With r2SCAN meta-GGA, we obtain for a nitrogen-on-germanium substitution in zinc-blende GeSi (No. 216) a unpaired electrons (charge 0) of 1, a unpaired electrons (charge -1) of 0.0 and a local moment on the N atom (charge 0, in its PAW sphere) of 0.05 μB.

Calculations on the gas-phase ion-pair formation e⁻ + YCp2 → YCp⁺ + Cp⁻ + e⁻ with ωB97M-V//ωB97X-D3(BJ) (remark: not checked against measurements) yield a thermochemical threshold energy at 0 K of 7.87 eV.

With r2SCAN+rVV10, we obtain for CF3 on an otherwise clean Ir(111) surface (coverage 0.98 per nm², intact) a shortest bond from adsorbate C to surface Ir of 2.06 Å and a largest change in C-F bond length on adsorption of 0.040 Å.

Calculations on a free-standing (112) film of 8 cation layers cut from tetragonal (P42/nmc) ZrO2 (indexed on a 3.6 × 3.6 × 5.2 Å cell, at +3% biaxial strain, bare) with PBEsol on r2SCAN+rVV10 geometries (remark: not checked against measurements) yield an energy of the equally strained crystal that it was cut from relative to the bulk monoclinic (P21/c) phase without strain of 129.9 meV per cation.

With r2SCAN on HSE06 geometries, we obtain for a silver-on-silicon substitution in alpha-quartz silica (No. 154) (charge 0, spin 1/2, about C2 symmetry) (remark: HSE06, which gave the structure, may spread the hole too far) a net spin on all the Ag atoms of 0.20 electrons, a net spin on all the O atoms of 0.80 electrons and a net spin on all the Si atoms of 0.01 electrons.

Calculations on a germanium-on-indium substitution in indium gallium zinc oxide (No. 160) (ordered model, charge +1, no free-carrier scattering, 1e20 defects/cm³, 300 K, relaxation-time approximation) with r2SCAN + T-matrix and Boltzmann transport (remark: this method missed its lab check on dopants that give free carriers; the defect's scattering is probably a little low; the real, disordered material conducts heat much less well) yield a phonon frequency (below which 50% of the heat is carried) of 1.7 THz and a phonon mean free path (below which 50% of the heat is carried) of 220 nm.

With r2SCAN on r2SCAN+rVV10 geometries, we obtain for a C atom (bonded to 3 H and C; 3.4 Å above the adsorbate-free surface's top heavy atom; one of 2 alike) of intact adsorbed AlEt3 on adsorbate-free Cu (111) facet (coverage 1.14 per nm²) a Bader charge of C (ground state) of 0.03 e, a Bader charge of C (with the core hole, counting its charge) of -1.08 e, an adsorbate's gain of Bader electrons with the core hole (which overstates the charge transfer) of 0.45 and a range of the initial-state C 1s shifts over the like atoms (highest less lowest) of 0.13 eV.

Calculations on wz-Al0.83Sc0.17N containing compensating V_cation (4.17% of cation sites) and V_N (4.17% of N sites) (stress-free, one quasi-random Al38Sc8N46 cell) with DFT (PBEsol) yield a longitudinal sound speed along c at open circuit of 8.55 km/s.